{"compound": "pyrite-type magnesium dioxide", "system": "ε_biax = -2% in the (001) plane", "method": "r2SCAN+rVV10", "V/N [Å³/atom]": 9.0}
{"compound": "Al3CuNiPt", "space_group": "P4mm", "method": "rev-vdW-DF2", "formation enthalpy [eV/atom]": -0.60}
{"compound": "Mo5S6Se4", "space_group": "Cm", "method": "rVV10", "V/N [Å³/atom]": 19.7}
{"compound": "BaMgZrSe4", "space_group": "P4/nbm", "system": "+2.4% biaxial strain in the (001) plane", "method": "HSE06", "calculated minimum direct band gap [eV]": 3.492, "strain-induced change in total energy [meV/atom]": 5.523, "average in-plane normal stress (+ tensile, − compressive) [GPa]": 1.079}
{"compound": "MgSrOTe", "space_group": "P6_3mc", "method": "HISS", "bulk modulus [GPa]": 49}
{"compound": "TiGe3O8", "space_group": "P-4m2", "method": "GW (G₀W₀@r2SCAN)", "calculated band gap [eV]": 6.96}
{"compound": "Ag4Zn2Ge", "space_group": "Cmmm", "method": "PBEsol", "average DOS within approximately ±0.2 eV of the Fermi level [states/eV per atom]": 0.193, "Voigt–Reuss–Hill shear modulus [GPa]": 31.82, "E_Hill [GPa]": 86.00, "ν (Hill average)": 0.351, "longitudinal sound speed in the polycrystalline material [km/s]": 3.936, "shear sound speed (polycrystalline) [km/s]": 1.885}
{"compound": "Pd3Zr3Ti2HfMg3", "space_group": "Cmm2", "method": "PBEsol", "remark": "doubtful: it relaxed to a cell whose proportions differ from the given one's by over 8%", "average DOS within approximately ±0.4 eV of the Fermi level [states/eV per atom]": 0.651, "Voigt–Reuss–Hill shear modulus [GPa]": 41.04, "E_Hill [GPa]": 107.4, "highest zone-center phonon frequency of the computed cell [cm⁻¹]": 270.1, "excess enthalpy over a mechanical mixture of P4mm MgHfZrPd and P4mm MgTiZrPd [meV/atom]": 9.004, "ν (Hill average)": 0.309}
{"compound": "TaNb2AsBi2", "space_group": "Imm2", "method": "HSE06", "formation enthalpy [eV/atom]": -0.01}
{"compound": "MoWTiTa", "space_group": "F-43m", "method": "PBEsol", "C44 [GPa]": 54.69, "ν (Hill average)": 0.377, "longitudinal sound speed in the polycrystalline material [km/s]": 4.794, "shear sound speed (polycrystalline) [km/s]": 2.128, "Debye temperature (elastic) [K]": 284.0}
{"compound": "MgCd2HgS4", "space_group": "Pm", "method": "SevenNet-0 (machine-learned potential)", "V/N [Å³/atom]": 25.7}
{"compound": "LuMgNO", "space_group": "Pmma", "method": "r2SCAN", "minimum optical phonon frequency ω_min at the Γ point (imaginary modes negative) [cm⁻¹]": 75.23, "average high-frequency dielectric constant": 4.562, "directionally averaged long-wavelength refractive index": 2.136}
{"compound": "Ga3PAs2", "space_group": "I-4m2", "system": "+1.2% biaxial strain in the (001) plane", "method": "PET-MAD-S 1.6+D3(BJ) (machine-learned potential)", "directionally averaged lattice thermal conductivity κL at room temperature [W/m·K]": 30.93, "κ_lat ⊥ c at room temperature [W/m·K]": 34.32, "isotropic average of the lattice thermal conductivity tensor at room temperature in the absence of isotopic disorder [W/m·K]": 31.55}
{"compound": "GaHf2C", "space_group": "P6_3/mmc", "method": "r2SCAN", "V/N [Å³/atom]": 16.2}
{"compound": "Zn2Cd2SSeTe2", "space_group": "Fmm2", "method": "LDA", "calculated band gap [eV]": 0.59}
{"compound": "Cu2SrSe2", "space_group": "P-3m1", "method": "HSE06", "effective mass of electrons [m_e]": 0.15}
{"compound": "YLaIn4", "space_group": "F-43m", "method": "PBEsol", "ν (Hill average)": 0.281, "longitudinal sound speed in the polycrystalline material [km/s]": 3.827, "shear sound speed (polycrystalline) [km/s]": 2.112, "Debye temperature (elastic) [K]": 238.5}
{"compound": "Mo2PtNi", "space_group": "Pmm2", "method": "optPBE-vdW", "formation enthalpy [eV/atom]": -0.17}
{"compound": "Ta2GeSi3", "space_group": "Cm", "method": "PBEsol", "longitudinal sound speed in the polycrystalline material [km/s]": 6.255, "shear sound speed (polycrystalline) [km/s]": 3.886, "Debye temperature (elastic) [K]": 519.8}
{"compound": "Zr2O", "space_group": "Pnnm", "method": "SevenNet-0 (machine-learned potential)", "remark": "doubtful: it relaxed to a cell whose proportions differ from the given one's by over 8%", "V/N [Å³/atom]": 16.4}
{"compound": "TiSi2Se6", "space_group": "P-31m", "method": "MS1", "average DOS within approximately ±0.2 eV of the Fermi level [states/eV per atom]": 0.195}
{"compound": "PtZn2Al", "space_group": "Pmmn", "method": "PBEsol", "V/N [Å³/atom]": 14.1}
{"compound": "chalcopyrite MgSiN2", "space_group": "I-42d", "method": "HSE06", "V/N [Å³/atom]": 10.5}
{"compound": "Hf3BN2", "space_group": "Immm", "system": "(001) plane strained biaxially by -2.25%, remaining dimensions unchanged", "method": "PBEsol", "average DOS within approximately ±0.2 eV of the Fermi level [states/eV per atom]": 0.244, "strain-induced change in total energy [meV/atom]": 24.32, "average in-plane normal stress (+ tensile, − compressive) [GPa]": -15.02}